With rev-vdW-DF2//r2SCAN+rVV10, we obtain for the reaction H2O(g) → O(surface) + H2(g) on Ru(0001) surface carrying 5.3 adsorbed oxygen atoms per nm², with no termination before adsorption (surface unit cell of 0.76 nm²) (remark: r2SCAN+rVV10 missed its lab check) a mean ΔE_rxn from zero up to this coverage of -0.55 eV.

Calculations on a Zn atom (neighbours O at 1.92, 2.00 and 2.01 Å; H at 1.75 Å; nearest metal In at 2.96 Å; 1.75 Å from the defect) at interstitial H (charge -1; as H on metal; nearest metals Zn at 1.7 Å, In at 2.1 Å, Zn at 2.9 Å, Ga at 3.0 Å and In at 3.2 Å) in amorphous InGaZnO4 with r2SCAN ΔSCF (remark: not checked against measurements; a learned potential made the glass; usually not the lowest form at this charge; includes a lasting rearrangement of the glass; without the cell's charged background, about 0.2 eV higher per unit of positive charge) yield a Zn 2p chemical shift in binding energy, referenced to the average of all Zn sites in the defect-free film of 0.17 eV.

With binary-encounter-Bethe (BEB) theory on Hartree-Fock orbitals with an ωB97M-V threshold, we obtain for gaseous GeCl (name: chlorogermylidyne radical) (remark: not checked against measurements) an electron-impact total ionization cross section (TICS) at 50 eV of 7.24 Å², an electron-impact total ionization cross section (TICS) at 70 eV of 7.18 Å², an electron-impact total ionization cross section (TICS) at 100 eV of 6.61 Å², an electron-impact total ionization cross section (TICS) at 200 eV of 4.85 Å², an electron-impact total ionization cross section (TICS) at 500 eV of 2.67 Å² and an electron-impact total ionization cross section (TICS) at 1000 eV of 1.58 Å².

With r2SCAN+rVV10, we obtain for Mo at the coincidence interface of Ru(0001) with two sheets of graphene (most stable site, one solute atom per 0.82 nm², matched at 13:16 surface cells, rotated by 13.9°, graphene strained by -1% and -1%) (remark: an idealized interface, with no sites tried inside the graphene) a r_min(Mo–Ru) measured from the solute of 2.57 Å, a Bader charge of solute Mo of 0.92 e and a V_Vor(Mo solute) of 13.4 Å3.

Calculations on monoclinic (P21/c) ZrO2 with Sn on 18.8% of the cation sites (stress-free, one quasi-random Zr26Sn6O64 cell) with r2SCAN+rVV10 (remark: not checked against measurements) yield a shortest pseudocubic lattice parameter of 5.145 Å, an intermediate axis length of the pseudocubic unit cell of 5.151 Å and a longest pseudocubic lattice parameter of 5.374 Å.

Calculations on a complex of C at the N position and Ge at the Si position (C_{N}–Ge_{Si}) in β-silicon nitride (charge 0, spin 1/2, on the N site with 3 Si at a mean 1.73 Å, about Cs symmetry, nucleus: Si with 4 N at 1.72 to 1.75 Å, 3.45 Å from the atom with the most spin, mean of 2 alike) with DD-PBE0 on HSE06 geometries yield an atomic spin population (Voronoi partitioning) of 0.000 electrons.

Calculations on adsorbed HCl on Ni(111) with rev-vdW-DF2 yield an adsorption-induced change in zero-point energy of 0.02 eV, a net adsorbate charge (Bader partitioning of the electron density) of 0.03 e, an adsorption-induced work function change at a coverage of one adsorbate per 0.85 nm² of -0.40 eV and a wavenumber of the stiffest harmonic adsorbate mode of 2654 1/cm.

Calculations on a complex of Au at a substitutional site and B at a substitutional site (Au_{Si}–B_{Si}) in silicon (charge 0, Cs but nearly C3v symmetry, local vibrational mode: the highest of 2) with r²SCAN (remark: the ground state's spin is unsure; another spin is lower in r2SCAN) yield a fractional contribution of the defect's boron atom to the kinetic energy of the mode of 0.78, a greater of the fractional contributions to the mode kinetic energy from the 2 Si neighbours 2.05 Å away from the B of the defect of 0.11, a kinetic energy fraction of the mode localized on the smaller contributor of the 2 Si neighbors at 2.05 Å from the defect B of 0.09 and an angle of the mode eigenvector to a ⟨110⟩ axis at the defect's boron atom of 4 degrees.

Calculations on amorphous Ga-Zn-O (Ga:Zn = 5:1) with r²SCAN (remark: a learned potential made the glass; not checked against measurements) yield an average effective mass of electrons of 0.281 mₑ.

With ωB97M-V//ωB97X-D3(BJ), we obtain for the gas-phase dissociation AlMe3(NMe3) → AlMe2(NMe3) + CH3 (remark: not checked against measurements) a ΔE_diss(0 K) of 3.85 eV.

With rev-vdW-DF2//r2SCAN+rVV10, we obtain for the reaction O-Mo(NtBu)2(NMe2)* + H → O-Mo(NtBu)2* + HNMe2 (ligand's removal by a hydrogen atom; following O-H* + Mo(NtBu)2(NMe2)2 → O-Mo(NtBu)2(NMe2)* + HNMe2; the grafted Mo is bonded to one O of the surface) on hydroxylated α-cristobalite SiO2(101) with 4.9 single silanols per nm² (surface cell area 1.63 nm²) (remark: not checked against measurements) a reaction energy after desorption of the gaseous product, relative to the separated reactants of -0.66 eV, a ΔE_rxn from the separated reactants to the adsorbed products, prior to desorption of -2.01 eV and an energy needed to release the adsorbed product into the gas phase of 1.35 eV.

Calculations on tricarbonyl(2,3-dimethylbutadiene)ruthenium adsorbed on W(110), with half a layer of O in threefold hollows (2×1) (adsorbed without dissociation, 0.88/nm²) with vdW-DF2 (remark: at best metastable, as a reacted form is lower in r2SCAN+rVV10) yield a shortest C(adsorbate)-W(surface) bond length of 2.22 Å.

With scalar-relativistic LDA, we obtain for a single gas-phase pair of neutral Cr and Pd atoms (lowest-energy electronic solution found, vs. two non-interacting atoms) (remark: not checked against measurements) a potential energy of interaction with the atoms 2 Å apart of -2.162 eV and a potential energy of interaction with the atoms 2.2 Å apart of -2.375 eV.

With ωB97X-D3(BJ), we obtain for the protolytic elimination of H2 from SiH2Cl2 + CH3OH to form SiHCl2OCH3 in the gas phase a Δ_rS(298 K, 1 bar) of -40.2 J/(mol K) and a zero-point vibrational energy contribution to the heat of reaction of -16.8 kJ/mol.

Calculations on V_{Si}-mediated Bi_{Si} diffusion in 4H-silicon carbide (path: the lowest for long-range travel within one plane, charge -2) with HSE06 (remark: a rival form or path lies close; the supercell may bias an open shell's anisotropy; not checked against measurements) yield a lowest eigenvalue of the saddle-point elastic dipole tensor relative to the orientation-averaged ground state (positive for lattice expansion) of -14.1 eV, a middle eigenvalue of ΔP = P_saddle − ⟨P_ground state⟩, with ⟨ ⟩ the average over orientations (positive for lattice expansion) of 12.3 eV and a max. principal value of the migration dipole tensor, transition state minus orientational average of the ground state (> 0 for expansion) of 34.1 eV.

Calculations on HCHO adsorbed on the (10-12) facet of TaSi2 with Si as the terminating layer with rev-vdW-DF2 (remark: this method missed its lab check on binding energies; the surface itself rearranges) yield a free energy of adsorption with harmonic vibrational contributions at 200 °C and 10 Pa of -0.62 eV, a free energy of adsorption with harmonic vibrational contributions at 300 °C and 10 Pa of -0.35 eV and a free energy of adsorption with harmonic vibrational contributions at 400 °C and 10 Pa of -0.09 eV.

With r2SCAN+rVV10//rev-vdW-DF2, we obtain for SiCH2CHCH2 adsorbed on Si-terminated CoSi2(111) (remark: the same calculation in rev-vdW-DF2 missed its lab check) a formation energy taking CH4(g), SiH4(g) and H2(g) as reference states of 2.07 eV.

Calculations on the breaking of the Si-O bond in a cluster model of SiO2, Si(OH)2F-OSi(OH)3, on reaction with NH2O⁻ in the aqueous phase (3 additional explicit H₂O, etchant at 1 mol L⁻¹, associative reaction path) with ωB97M-V/C-PCM//B3LYP-D4 (remark: this method missed its lab check; the change with temperature is unreliable) yield a log10 of the Eyring rate constant per bond (s⁻¹) at 80 °C and 1 M etchant of 4.6.

With rev-vdW-DF2, we obtain for the dissociation of adsorbed NH3 into adsorbed NH2 and H on CO-precovered Mo(110) (7.1 CO per nm²) (1.12 nm² surface supercell) (remark: this method missed its lab check on clean surfaces' barriers; the layer rearranges into a higher form than its reference, and a lower one may exist; any barrier to entering the layer is left out) a transition-state energy relative to the gas-phase reactant of -0.37 eV.

With ωB97M-V//ωB97X-D3(BJ), we obtain for gaseous CuI (name: copper monoiodide) (remark: not checked against measurements) an adiabatic electron affinity EA_ad of 1.33 eV.

Calculations on a vacancy of O next to a vacancy of O in HfZrO4 (Pc) (polar orthorhombic phase, Hf and Zr in alternate (001) planes, charge -1, spin 1/2, on the O site with 2 Hf and 2 Zr at a mean 2.19 Å and the O site with 2 Hf and 2 Zr at a mean 2.19 Å, about C1 symmetry, nucleus: Hf with 7 O at 2.04 to 2.26 Å, 3.5 Å from the atom with the most spin) with DD-PBE0 on HSE06 geometries (remark: this charge is never the stable one) yield an atomic spin population (Voronoi partitioning) of 0.011 electrons.

With DD-PBE0 on HSE06 geometries, we obtain for a complex of Si at the Hf position and an O monovacancy (Si_{Hf}–V_{O}) in baddeleyite-type hafnia (charge -1, spin 1/2, on the O site with 3 Hf at a mean 2.08 Å, about C1 symmetry, nucleus: Hf with 7 O at 2.03 to 2.25 Å, 3.41 Å from the atom with the most spin) an atomic spin population (Voronoi partitioning) of 0.009 electrons.

With LDA, we obtain for La,W-codoped polar orthorhombic HfO2 (Pca2₁) with 6.25% La and 3.12% W on the cation sites (mechanically free, single SQS configuration Hf29La2WO64, uniform polarization flip, spacer layers turn polar and polar layers turn into spacers) (remark: not checked against measurements) a relative energy of the reversed state (initial state = 0, dopants not redistributed) of 2.0 meV per formula unit and a P_sp (half the switching charge along c) of 54.8 μC cm⁻².

With GGA-PBEsol, we obtain for Al substituting for Ti at the (131) twin boundary in C54 TiSi2 (one solute atom per 0.73 nm², with a the shortest axis and c the longest) (remark: not checked against measurements) a Rice-Wang change in cleavage work per impurity atom (negative when embrittling), impurity at its minimum-energy site on either cleaved surface of -1.56 eV.